Simulation summary

Crystal & Case & Theory & Remark & Result \\
\hline
D024 HfPt₃ & crystal structure from r2SCAN & r²SCAN + Boltzmann transport with a constant mean free path & this method missed its lab check; a component's sign depends on the scattering that is assumed; the bands' parts of the mean Hall coefficient nearly cancel, so unequal scattering could change even its sign & ordinary Hall effect (OHE) coefficient in a weak a-axis magnetic field at 295 K (negative for electrons) -13.9 ×10⁻¹⁰ m³/C; ordinary part of the weak-field Hall coefficient at 295 K for H//c (RH < 0 if electron-like) 49.0 ×10⁻¹⁰ m³/C; orientationally averaged weak-field ordinary Hall coefficient at 295 K 7.05 ×10⁻¹⁰ m³/C \\
pair of neutral Al and Cu atoms in vacuum & lowest electronic state found, relative to the separated-atom limit & scalar-relativistic ωB97M-V & not checked against measurements & E_int at R = 1.1 Å 34.03 eV; E_int at R = 1.2 Å 21.62 eV; E_int at R = 1.3 Å 13.84 eV; E_int at R = 1.4 Å 8.575 eV; E_int at R = 1.5 Å 4.977 eV; E_int at R = 1.6 Å 2.495 eV \\
gas-phase ion-pair formation e⁻ + Te(NMe2)(OH) → Te(NMe2)⁺ + OH⁻ + e⁻ & - & ωB97M-V//ωB97X-D3(BJ) & not checked against measurements; spin-contaminated & 0 K thermochemical threshold energy 8.52 eV \\
amorphous ternary oxide containing indium and gallium in a mole ratio of 3 to 1 & In atom (bonded to 5 O; 3.47 Å from the defect) at interstitial H (charge -1; as H on metal; nearest metals Ga at 1.5 Å, Ga at 3.0 Å, In at 3.0 Å, Ga at 3.1 Å and Ga at 3.2 Å) & LAK on r²SCAN geometries & such values missed their lab check, which had only other elements; a learned potential made the glass; usually not the lowest form at this charge & ¹¹⁵In C_Q -78 MHz \\
an isolated pair of neutral Li and Tc atoms & lowest electronic state found, relative to the separate atoms & scalar-relativistic MP2 & not checked against measurements; less sure, as one determinant describes the pair poorly & E_int at R = 2.2 Å -0.255 eV \\
L21 Ni₂ZnGe & crystal structure from r2SCAN & HSE06 + Boltzmann transport with a constant mean free path & the same calculation in r2SCAN missed its lab check & initial slope dρ_H/dB of the ordinary Hall resistivity at 295 K (negative if electron-like) 0.513 ×10⁻¹⁰ m³/C \\
amorphous multicomponent oxide with In, Ga and Zn cations in a mole ratio of 1:4:1 & Ga atom (bonded to 5 O at 1.84 to 2.03 Å), pristine structure from quench run 1 & r²SCAN with semicore states & such values missed their lab check; a learned potential made the glass & gallium-71 quadrupolar coupling C_Q -22.6 MHz \\
bare TiN(100) slab & reaction [C6H6N]* + SiH2I2 → I* + [C6H6N]SiH2I* at a full inhibitor layer of aniline (bound by aniline → C6H6N* + ½ H2; 4.5 per nm²), less one molecule per cell,, surface cell area 1.78 nm², p = 10 Pa & transition-state theory on optB88-vdW//r²SCAN+rVV10 & not checked against measurements; a product has no bond to the surface, and might desorb; other bonds change too; the product can fall back, so it assumes a further step that takes 1 s; with estimated vibrations & log10 of the site-normalized net reaction rate in s⁻¹ at 250 °C, with competing channels neglected -8.0; log10 of the site-normalized net reaction rate in s⁻¹ at 400 °C, with competing channels neglected -9.1; log10 of the site-normalized net reaction rate in s⁻¹ at 550 °C, with competing channels neglected -9.8 \\
H/Si(110) (1 H on each first-layer Si) & reaction SiH3Me → SiH2Me* + H* (opening one of the surface's Si-Si bonds; SiH3Me = methylsilane), surface cell area 1.25 nm², p = 10 Pa & transition-state theory on rev-vdW-DF2//r²SCAN+rVV10 & this method missed its lab check on sticking probabilities; with estimated vibrations & log10 of the rate constant from the adsorbed state in s⁻¹ at 250 °C -11.9 \\
model SiOCH: methylated a-SiO₂, 2.8 Si-CH₃ nm⁻², 1.4 OH nm⁻² & reaction [C4H12NSi]* + Ru(cymene)(chd) → [C4H12NSi]Ru(cymene)* + chd (Ru(cymene)(chd) = (1,3-cyclohexadiene)(p-cymene)ruthenium) at a full inhibitor layer of bis(dimethylamino)dimethylsilane (bound by SiMe2(NMe2)2 + H* → SiC4H12N* + C2H7N; 0.7 per nm²), surface cell area 1.45 nm², p = 10 Pa & transition-state theory on rev-vdW-DF2//r²SCAN+rVV10 & not checked against measurements; from a constrained structure, not a true saddle; one patch of a glass that a learned potential made; the products lie above the transition state; the slab may have a lower form; the top may be a constrained point on the way into the layer; with estimated vibrations & log10 of the site-normalized net reaction rate in s⁻¹ at 150 °C, with competing channels neglected -25.6; log10 of the site-normalized net reaction rate in s⁻¹ at 250 °C, with competing channels neglected -20.7; log10 of the site-normalized net reaction rate in s⁻¹ at 350 °C, with competing channels neglected -17.5 \\
M-phase (P21/c) Hf₀.₅Zr₀.₅O₂ (1̄01) film with 8 layers of metal ions and vacuum on both sides & strained -3% along both in-plane axes, Hf and Zr on alternating atomic planes, nothing adsorbed & r²SCAN+rVV10 & this method missed its lab check & percent change in the distance between cation planes 1 and 2 with respect to the bulk (counting inward from each surface and averaging the two) -7.0 %; percent change in the distance between cation planes 2 and 3 with respect to the bulk (counting inward from each surface and averaging the two) 0.9 %; percent change in the distance between cation planes 3 and 4 with respect to the bulk (counting inward from each surface and averaging the two) 1.1 %; percent change in the distance between cation planes 4 and 5 with respect to the bulk (counting inward from each surface and averaging the two) -0.7 % \\
Cu2O(100) with 5.6 bridging OH per nm² (a model of copper's native oxide), carrying the product of O-H* + Ru(PhEt)(Et-chd) → O-Ru(PhEt)(Et-chd·H)* & H2 adsorbed, surface cell area 1.43 nm², p = 10 Pa & transition-state theory on HSE06-D3(BJ)//r²SCAN+rVV10 & not checked against measurements & log10(equilibrium coverage) of the molecularly adsorbed species at 250 °C, as a fraction of sites and with reactions neglected -6.8 \\
amorphous ternary oxide containing indium and zinc in a mole ratio of 2 to 1 & O atom (bonded to 3 In and 1 Zn; 3.07 Å from the defect) at an O vacancy (charge 0; the missing O was bonded to 3 In; nearest metals In at 1.4 Å, In at 2.1 Å, In at 2.4 Å, In at 3.3 Å and In at 3.3 Å) & LAK on r²SCAN geometries & such values missed their lab check; a learned potential made the glass & ¹⁷O C_Q -2.04 MHz \\
amorphous phase of InGaZnO₄ (3 K/ps quench) & O atom (bonded to 2 In, 1 Ga and 1 Zn; 2.45 Å from the defect) at an O vacancy (charge +2; the missing O was bonded to 2 In and 2 Ga; nearest metals Ga at 2.0 Å, Ga at 2.3 Å, In at 2.5 Å, In at 2.5 Å and Ga at 3.0 Å) & HSE06 on r²SCAN geometries & such values missed their lab check; a learned potential made the glass & ¹⁷O C_Q 2.59 MHz \\
interstitial O₂ in a-InGaZnO with In:Ga:Zn = 2:3:1 & void-adjacent site where it sits as triplet O₂ in charge state 0, neither O bonded to a metal & DD-PBE0 & a learned potential made the glass; not checked against measurements, and a related check on crystals missed; one site in one model & effective electron–electron correlation energy U -0.05 eV \\
Σ51 (117)[1-10] symmetric tilt grain boundary in rock-salt HfN & - & PBEsol & not checked against measurements; the cut leaves faces that lie above the crystal's plain ones; may depend on the cell's size & work of separation 2.59 J/m2 \\